crystal; case; functional; remark; result
Si(nPr)Cl3 adsorbed on hydroxylated monoclinic HfO2(-111), with 2.3 terminal OH and 2.3 bridging OH per nm²; molecular adsorbate, areal density 0.76 nm⁻²; r2SCAN+rVV10; at best metastable, as a reacted form is lower in r2SCAN+rVV10; "q_ads (Bader, net) 0.07 e; vacuum level shift upon adsorption 0.02 eV"
clean anatase TiO₂(101) with adsorbed N₂; molecular adsorbate, areal density 0.86 nm⁻²; r2SCAN+rVV10; -; "q_ads (Bader, net) 0.01 e; vacuum level shift upon adsorption -0.19 eV"
AlMe2(OiPr) adsorbed on 4H-SiC(0001), with one OH on each top Si atom; coverage 1.02 per nm², intact; r2SCAN+rVV10; an idealized termination; "q_ads (Bader, net) 0.12 e; vacuum level shift upon adsorption 0.13 eV"
atomic H adsorbed on Si-terminated tetragonal MoSi2(112) precovered with 3.2 CH per nm²; 1.24 nm² surface supercell; rev-vdW-DF2; -; "total net Bader charge summed over the adsorbate atoms -0.63 e; Δφ on adsorption 0.02 eV; ω_max of the adsorbate (harmonic) 1986 1/cm"
cyclo[CH2CH2CH2CH2CH2CH] adsorbed on Mo(321); -; rev-vdW-DF2; -; "total net Bader charge summed over the adsorbate atoms -0.42 e; adsorption-induced work function change at a coverage of one adsorbate per 1.11 nm² -0.62 eV; ω_max of the adsorbate (harmonic) 2971 1/cm"
InMe3 adsorbed on α-cristobalite SiO2(101) with 4.9 single silanols per nm²; coverage 0.61 per nm², intact; r2SCAN+rVV10; -; "q_ads (Bader, net) 0.01 e; vacuum level shift upon adsorption -0.07 eV"
SiH₃SiH* on Si-terminated Mo₃Si(110); -; rev-vdW-DF2; an adsorbate has partly split; "total net Bader charge summed over the adsorbate atoms -0.29 e; adsorption-induced work function change at a coverage of one adsorbate per 1.35 nm² -0.04 eV; ω_max of the adsorbate (harmonic) 2105 1/cm"
adsorbed CH₃NC on the Si termination of C49-TiSi₂(021) (indexed with a < c < b); -; rev-vdW-DF2; -; "total net Bader charge summed over the adsorbate atoms -1.79 e; adsorption-induced work function change at a coverage of one adsorbate per 1.36 nm² -0.37 eV; ω_max of the adsorbate (harmonic) 3015 1/cm"
RuCp adsorbed on Ru/Si-terminated CsCl-type RuSi(110); -; rev-vdW-DF2; -; "total net Bader charge summed over the adsorbate atoms -0.10 e; adsorption-induced work function change at a coverage of one adsorbate per 0.97 nm² -0.91 eV; ω_max of the adsorbate (harmonic) 3156 1/cm"
BH₃ adsorbed on the Rh(111) surface precovered with 6.0 × 10^14 Cl atoms/cm²; 1.01 nm² surface supercell; rev-vdW-DF2; -; "total net Bader charge summed over the adsorbate atoms 0.05 e; Δφ on adsorption 0.21 eV; ω_max of the adsorbate (harmonic) 2493 1/cm"
O adatom on clean RuAl(110); at an adsorbate coverage of 1.00 per square nanometre; r2SCAN+rVV10; -; "q_ads (Bader, net) -1.22 e; ΔΦ 0.13 eV; size of the Hirshfeld-partitioned spin moment on the adsorbed species 0.00 μB"
CH3CC adsorbed on Al/Ni-terminated NiAl(110); -; rev-vdW-DF2; -; "total net Bader charge summed over the adsorbate atoms -1.48 e; adsorption-induced work function change at a coverage of one adsorbate per 0.94 nm² -0.38 eV; ω_max of the adsorbate (harmonic) 3007 1/cm"